Compound, Symmetry, Functional, Remark, Result, lab value
Y2CoTi2N5, Cm, r²SCAN, -, maximum local moment m_max 1.99 μ_B; magnetisation μ0M 0.00 T; Fermi-level spin polarization magnitude 0.00 %; E(lowest non-FM order) − E(FM) -17 meV per magnetic atom, -
LiBa₄MnWTeO₁₂, P3m1, r²SCAN+U, -, maximum local moment m_max 4.19 μ_B; magnetisation μ0M 0.00 T; E(lowest non-FM order) − E(FM) -9 meV per magnetic atom, -
NiS2, Pnnm, r²SCAN+rVV10, -, maximum local moment m_max 1.27 μ_B; magnetisation μ0M 0.00 T; E(lowest non-FM order) − E(FM) -136 meV per magnetic atom, "NiS2 (phase not stated): ordered moment 1.17 μB (for Ni, antiferromagnetic phase)"
SrLa2CuO5, C2/m, r²SCAN, -, maximum local moment m_max 0.45 μ_B; magnetisation μ0M 0.00 T; E(lowest non-FM order) − E(FM) -76 meV per magnetic atom, -
NaTcO(AsO4), Pnma, r²SCAN, -, maximum local moment m_max 1.48 μ_B; magnetisation μ0M 0.00 T; E(lowest non-FM order) − E(FM) -166 meV per magnetic atom, -
MgFeAg₂, Pmma, r²SCAN, the magnetic order is undecided, maximum local moment m_max 3.10 μ_B; magnetisation μ0M 0.51 T; Fermi-level spin polarization magnitude 38 %; E(lowest non-FM order) − E(FM) 1 meV per magnetic atom, -
Mn₆SiB₂, Immm, r²SCAN, -, maximum local moment m_max 2.97 μ_B; magnetisation μ0M 0.00 T; Fermi-level spin polarization magnitude 0.00 %; E(lowest non-FM order) − E(FM) -86 meV per magnetic atom, -
Na3Y2TiSe6, P-3m1, r²SCAN, the magnetic order is undecided, maximum local moment m_max 0.88 μ_B; magnetisation μ0M 0.00 T, -
AlV₂F₉, P-3m1, r²SCAN+U, the magnetic order is undecided, maximum local moment m_max 1.53 μ_B; magnetisation μ0M 0.00 T, -
NiSnSb₂S₆, Pmn2₁, r²SCAN+rVV10, -, maximum local moment m_max 1.39 μ_B; magnetisation μ0M 0.00 T; E(lowest non-FM order) − E(FM) -1 meV per magnetic atom, -
MnZnAl₂, I4/mmm, r²SCAN, -, maximum local moment m_max 3.04 μ_B; magnetisation μ0M 0.00 T; Fermi-level spin polarization magnitude 0.00 %; E(lowest non-FM order) − E(FM) -295.5 meV per magnetic atom, -
LaMn₃C, R-3m, r²SCAN, -, maximum local moment m_max 3.10 μ_B; magnetisation μ0M 0.00 T; Fermi-level spin polarization magnitude 0.00 %; E(lowest non-FM order) − E(FM) -29.8 meV per magnetic atom, -